First-principles data

We ran EV93 on the (10-10) surface of Fe5Si (P-3m1) (13.6 Å film) and found that its electronic density of states near the Fermi level (within about 0.2 eV) is 0.783 states/eV per atom, its electron spin polarization in an energy window around E$_F$ is -29.12 % and its maximum local spin moment is 2.708 μB.
We ran HSE06 hybrid DFT on Ca3Pd2Au7 (C2/m) and found that its electronic density of states near the Fermi level (within about 0.4 eV) is 0.305 states/eV per atom.